DFT results

formula  case  method  ionisation energy [eV]
PbFI  sheet, -1% uniaxial strain in its plane, at right angles to a shortest lattice vector  DFT-LDA  6.64